Simulation summary

formula  symmetry  method  result
ZrTlLiF6  P312  PET-OMat-S (machine-learned potential)  shear modulus (Hill average) 9.83 GPa; Young's modulus (Hill average) 26.03 GPa; elastic constant C11 44.30 GPa; elastic constant C12 22.06 GPa; elastic constant C13 15.62 GPa; elastic constant C33 32.22 GPa
Cu2CdSiTe2S2  Fmm2  MACE-MPA-0+D3(BJ) (machine-learned potential)  shear modulus (Hill average) 17.74 GPa; Young's modulus (Hill average) 48.65 GPa; highest zone-centre vibration of the computed cell 422.5 cm⁻¹; energy of mixing from Cu2CdSiS4 and Cu2CdSiTe4 in the I-42m structure 36.98 meV/atom; Poisson's ratio (Hill average) 0.371; longitudinal speed of sound in a polycrystal 4.045 km/s
ordered HgSe0.4Te0.6  R3m  DFT-PBEsol  shear modulus (Hill average) 13.88 GPa; Young's modulus (Hill average) 37.73 GPa; elastic constant C11 67.93 GPa; elastic constant C12 35.33 GPa; elastic constant C13 30.85 GPa; elastic constant C33 72.55 GPa
AlMoNb4  P4/mmm  PET-MAD-S 1.6 (machine-learned potential)  shear modulus (Hill average) 44.04 GPa; Young's modulus (Hill average) 120.2 GPa; elastic constant C11 195.7 GPa; elastic constant C12 125.0 GPa; elastic constant C13 118.9 GPa; elastic constant C33 212.2 GPa